First-principles data

compound	symmetry	system	functional	remark	result
chromium at the coincidence-lattice interface of copper (111) with the nitrogen-terminated (111) face of TiN	-	1 solute per 0.66 nm², 4:3 surface unit cell match, twist angle 30°, TiN strain -2.4% and -2.4%	r2SCAN	this method missed its lab check; an idealized interface, with no sites tried inside the TiN; the two sides sheared, so it depends on the coverage	Δ(2γ_int) per solute atom in the Rice-Wang model, solute on the TiN fracture surface (negative = embrittling) -1.06 eV; W_sep(segregated) − W_sep(clean) per unit area, solute on the TiN fracture surface -0.26 J/m^2
oxygen-vacancy–fluorine complex near the interface of an amorphous La2O3 film on amorphous SiO2	-	at a depth of 1.8 Å in amorphous La2O3 from interface 1	HISS	one site in one model; includes a wider rearrangement of the stack; involves a charge at which the stack's own anions bond to each other; an unsure charge correction; the same calculation in HSE06 missed its lab check	E(+3/+1) − E_V, with E_V of amorphous La2O3 1.87 eV
alpha-aluminum oxide	-	Ni interstitial (Ni_i), total spin moment of 1 μB in the -1 charge state and 0 μB in the -2 charge state	r²SCAN + one-dimensional multiphonon theory with HSE06 coupling	one charge is never the lowest (negative U); one vibration describes it poorly; such values missed their lab check badly, and real capture can be far faster	σ_n (direct multiphonon, 300 K, q = -1) 1.3e-17 cm²
cubic lanthana	-	Hf-on-La substitution (HfLa), Wyckoff 8a site with 6 O neighbours, mean distance 2.45 Å, chemical potentials set to the elemental phases	HSE06	a lower state may be missing; a hybrid suits this metal reservoir poorly; not checked against measurements	formation energy for E_F in the middle of the band gap -0.71 eV; most stable charge state with the Fermi level at midgap 1 e; formation energy in the +1 charge state with the Fermi level at the valence band maximum -3.19 eV
tetragonal TiAl3 (titanium trialuminide)	I4/mmm, No. 139	Nb diffusion by exchange with a vacancy, solute Nb substituted for Al plus an Al vacancy as the starting pair, whose minimum-energy configuration has Nb on the Ti site, rich conditions bounded by the pure elements or by vacancies forming spontaneously, ignoring competing phases	PBEsol on r²SCAN geometries	the same calculation in r2SCAN missed its lab check; diffusion in real samples may be far faster	activation energy of diffusion with equilibrium vacancies, Ti-rich 3.00 eV; activation energy of diffusion with equilibrium vacancies, Al-rich 3.54 eV
CH3O adsorbed on Ru(10-15) precovered with 0.6 cymene per nm²	-	1.69 nm² cell, cymene: p-cymene	optB88-vdW//rev-vdW-DF2	the same calculation in rev-vdW-DF2 missed its lab check on clean surfaces; the search may have missed a lower arrangement of the layer	formation energy E_f with respect to gaseous CH4, H2O and H2 -0.15 eV
second transition state in the aqueous cleavage of the Si-O bond of Si(CH3)2-O in the ring Si(CH3)2O(SiH2O)3 (a cluster model of a low-k organosilicate) by OH⁻	-	3 further explicit waters, etchant at 1 mol/L, associative path; at this point: Si-O breaks	B3LYP-D4/C-PCM	-	Si–O_LG distance (LG: leaving group) 2.350 Å; absolute value of the imaginary frequency 110 1/cm
dissociation step *CH3OH → *CH3 + *OH on O/Mo(110) with 8.0 O atoms per nm² already on the surface	-	A = 1.12 nm²	harmonic transition-state theory on rev-vdW-DF2	this method missed its lab check on clean surfaces' barriers	log10(k_f/s⁻¹) at 200 °C 2.7; log10(k_f/s⁻¹) at 300 °C 4.7; log10(k_f/s⁻¹) at 400 °C 6.1; log10 of the reverse reaction rate per site in s⁻¹ at unit coverages and 300 °C -6.8
GaN(10-10) fully covered with Ga–NH2 and N–H groups (one adsorbate per top-layer Ga or N)	-	band of the N-H stretch of weakly hydrogen-bonded NH bonded to three Ga (one mode per cell) at the reacting site before the step N-H* + HfCl4 → N-HfCl3* + HCl, simulation cell of 1.0 nm²	r²SCAN+rVV10	-	bond length averaged over the stretching bonds 1.027 Å; longitudinal interatomic force constant (Cartesian IFC) of the bond 37.3 eV/Å²; H···N hydrogen-bond length 2.27 Å
the fourth transition state in the aqueous cleavage of the Si-O bond of SiF3-OSi(OH)3 (a cluster model of SiO2) by HF2⁻	-	4 further explicit waters, etchant at 1 mol/L, associative path; at this point: Si-O breaks	B3LYP-D4/C-PCM	-	Si–O_LG distance (LG: leaving group) 3.143 Å; absolute value of the imaginary frequency 40 1/cm
tetragonal germania	-	Ga–Sb defect pair (GaGe–SbGe), charge 0, atom: Sb with 6 O at 1.93 to 1.97 Å, part of the defect	r²SCAN ΔSCF	such values missed their lab check, which had only other elements	ΔE_B(Sb 3d) relative to Sb_Ge (q = +1) -0.47 eV; initial-state term of ΔE_B(Sb 3d) (reference: Sb on the Ge site, defect charge +1) -0.48 eV; final-state screening term in ΔE_B(Sb 3d) relative to Sb_Ge(q = +1) 0.01 eV
GaAs	F-43m	cleavage through a sheet of interstitial H in the (110) plane, 4.4 H per nm² or 1 per primitive cell of the plane, neutral cell, cut between atomic planes 2.00 Å apart, with Ga and As outermost on both sides	r2SCAN	the guests' form in the crystal is probably only metastable; on a k-mesh that may miss the band edges	theoretical band gap at large rigid separation 0.24 eV